Computed values

HSE06 with spin–orbit coupling run on wurtzite indium arsenide (P63mc, no. 186) finished: intrinsic carrier concentration at 300 K = 8.5e+14 cm⁻³, intrinsic carrier concentration at 600 K = 1e+17 cm⁻³, intrinsic carrier concentration at 900 K = 7.1e+17 cm⁻³
HSE06 with spin–orbit coupling run on Sr2AuSb (Fm-3m, no. 225) finished: intrinsic carrier concentration at 600 K = 6.6e+16 cm⁻³, intrinsic carrier concentration at 900 K = 1.6e+18 cm⁻³
r²SCAN with spin–orbit coupling run on YCuS2 (Pnma, no. 62) finished: intrinsic carrier concentration at 900 K = 2.4e+15 cm⁻³
r²SCAN with spin–orbit coupling run on MgAuO2 (Cmmm, no. 65) (remark: The undoped crystal's own electrons and holes change the coefficient by 10 μV/K or more up to 10²⁰ per cm³ at 300 K, up to 10²⁰ at 600 K and up to 10²¹ at 900 K, and the second set's often at heavier doping and lower temperature too. Those values, of which some even have their sign reversed, hang on the overlap, and on giving electrons and holes the same relaxation time. r2SCAN can close a real gap. HSE06 gives these bands a gap of 0.37 eV) finished: intrinsic carrier concentration at 300 K = 2.5e+20 cm⁻³, intrinsic carrier concentration at 600 K = 3.8e+20 cm⁻³, intrinsic carrier concentration at 900 K = 5.6e+20 cm⁻³